First-principles data

[DFT (PBEsol)] amorphous SiO2 slab bearing 4.1 OH per square nanometer of surface, band of the O-H stretch of hydrogen-bonded OH bonded to Si (the 2nd highest in wavenumber of 3 such; one mode per cell) at the reacting site after the step O-H* + SiMe3(NMe2) → O-SiMe2(NMe2)* + CH4, slab model with a cell area of 1.5 nm² (remark: not checked against measurements; one small patch, and a learned potential made the glass; the product may have lower forms; rough, from few k-points): infrared intensity (per cell, summed over both in-plane directions) = 1800 km/mol
[r2SCAN+rVV10] Si(111), with one H on each top Si atom, band of the antisymmetric C-H stretch of CH3 bonded to C (6 modes per cell) at the reacting site after the step Si-H* + Hf(NEtMe)4 → Si-Hf(NEtMe)3* + HNEtMe, 1.2 nm² cell (remark: not checked against measurements; this method's intensities are noisy on Si and Ge, and weak ones by twofold or more; the product may have lower forms): infrared intensity (per cell, field normal to the surface) = 39 km/mol
[DFT (PBEsol)] (0001)-oriented β-Si3N4 with 6.0 NH2 and 6.0 NH surface species per nm², band of the antisymmetric Si-C stretch of CH3 bonded to Si (mixed with the rock of CH3 bonded to Si; one mode per cell) at the reacting site after the step N-H* + SiMe3Cl → N-SiMe3* + HCl, slab model with a cell area of 1.5 nm² (remark: not checked against measurements; the product may have lower forms): infrared intensity (per cell, field normal to the surface) = 0.2 km/mol
[DFT (PBEsol)] AlN(10-10) slab with a single H adsorbed on every top-layer N and a single NH2 on every top-layer Al, band of the antisymmetric C-H stretch of CH3 bonded to Si (6 modes per cell) at the reacting site after the step N-H* + SiMe3(NMe2) → N-SiMe3* + HNMe2, slab model with a cell area of 0.9 nm² (remark: not checked against measurements; the product may have lower forms): infrared intensity (per cell, field normal to the surface) = 14 km/mol
[DFT (PBEsol)] hydroxylated (-111)-oriented monoclinic HfO2 surface with 2.3 × 10¹⁴ terminal and 2.3 × 10¹⁴ bridging OH per cm², band of the symmetric W-F stretch of F bonded to W (mixed with the bend of OH bonded to two Hf; one mode per cell) at the reacting site after the step O-H* + WF6 → O-WF5* + HF, slab model with a cell area of 1.3 nm² (remark: not checked against measurements; the product may have lower forms; rough, from few k-points): infrared intensity (per cell, summed over both in-plane directions) = 38 km/mol
[r2SCAN+rVV10] hydroxylated (0001) surface of α-Al2O3 at a bridging OH coverage of 15.3 nm⁻², band of the O-H stretch of OH bonded to Mo (one mode per cell) at the reacting site after the step O-MoF5* + H2O → O-MoF4(OH)* + HF (earlier: MoF6 binds at O-H and loses F as HF), slab model with a cell area of 1.4 nm² (remark: not checked against measurements; the product may have lower forms): infrared intensity (per cell, field normal to the surface) = 17 km/mol
[r2SCAN+rVV10] Ge(100)-(2×1), with one OH and one H on each dimer, and every OH on the same side of the row, band of the Ge-H stretch of GeH bonded to three Ge (one mode per cell) at the reacting site after the step O-H* + MoO2Cl2 → O-MoO2Cl* + HCl, 1.3 nm² cell (remark: not checked against measurements; this method's intensities are noisy on Si and Ge, and weak ones by twofold or more; the product may have lower forms): infrared intensity (per cell, field normal to the surface) = 4.5 km/mol